| Formula | Space group | Case | Functional | Remark | Surface energy [J m⁻²] |
|---|---|---|---|---|---|
| LiHfRh4Ga2 | P4/mmm | (001) surface | r2SCAN | - | 1.83 |
| WCoSi | Ama2 | (100) surface, no spin | r2SCAN | - | 3.07 |
| cubic H6 Rh1 Sr2(111) surface | Fm-3m | - | r2SCAN | - | 0.54 |
| ThCr2Si2-type LuIr2Si2(103) surface | - | - | r2SCAN | - | 1.91 |
| orthorhombic Os2 Ru1 Te6(001) surface | Pbca | - | r2SCAN+rVV10 | - | 1.24 |
| La3GeC | Pnma | (011) surface | r2SCAN | - | 0.79 |
| orthorhombic ordered CuI0.5Br1.5(001) surface | Imm2 | - | r2SCAN | - | 0.03 |
| monoclinic Hf1 N5 O1 Ta1 Th2(010) surface | Pc | - | r2SCAN | - | 1.59 |
| cubic Ga1 Ge1 Pt1(331) surface | F-43m | - | r2SCAN | - | 1.02 |
| CaBi4O9 | P2/c | (010) surface | r2SCAN | - | 0.59 |
| rhombohedral Na1 O6 Sb1 Sr3(10-11) surface | R-3c | - | r2SCAN+rVV10 | may be polar | 1.42 |
| monoclinic Cs1 Ge2 Pd1 Rb1(11-1) surface | C2 | - | r2SCAN+rVV10 | - | 0.40 |
| alpha-YSF(001) surface | P4/nmm | - | r2SCAN | - | 0.52 |
| orthorhombic Ca5 Hf1 Mg1 O8(110) surface | Immm | - | r2SCAN | - | 0.79 |
| hexagonal Cd1 Ga16 Y7(10-11) surface | P6/mmm | differently terminated | r2SCAN | - | 1.07 |
| Cs2NaYBr6 | P21/c | (011) surface | r2SCAN | - | 0.19 |
| PaOF3 | R-3c | (11-20) surface | r2SCAN+rVV10 | - | 0.49 |
| rock-salt ScSb(100) surface | - | - | r2SCAN | - | 0.59 |
| Tl6HgMoP8O16F16 | C2/m | (11-1) surface | r2SCAN+rVV10 | perhaps lowered by a distortion | 0.21 |
| triclinic O12 Ta1 W1 Y5(-121) surface | P-1 | - | r2SCAN | - | 1.16 |
| tetragonal La1 Mn1 O6 Ti2(001) surface | P4_2/nmc | - | r2SCAN | - | 1.27 |
| orthorhombic B16 Ir1 Ru7(110) surface | Imm2 | - | r2SCAN | - | 1.96 |
| w-BN | P63mc | (11-20) surface | r2SCAN | - | 2.39 |
| tetragonal H5 Ir1 Mg2(101) surface | P4/nmm | - | r2SCAN | - | 0.51 |
| orthorhombic Ga5 Hf1 N7 Zn1(071) surface | C222 | - | r2SCAN | - | 1.95 |
| half-Heusler FeTiTe(111) surface | - | nonmagnetic calculation | r2SCAN | may be polar | 1.68 |
| orthorhombic C4 Ru1 Sc3(112) surface | Immm | - | r2SCAN | - | 1.69 |
| monoclinic C4 Sc4 Ta1(151) surface | C2/m | - | r2SCAN | - | 1.40 |
| KBe6I13 | R-3 | (14-50) surface | r2SCAN+rVV10 | perhaps lowered by a distortion | 0.21 |
| monoclinic Al9 Rh3 Sc2(111) surface | C2/c | - | r2SCAN | - | 1.91 |
| monoclinic Ag12 Cu10 I32 Li12 Se3(001) surface | P2 | - | r2SCAN+rVV10 | - | 0.07 |
| triclinic Al12 Cd1 O24 Sn5(010) surface | P1 | - | r2SCAN | - | 0.92 |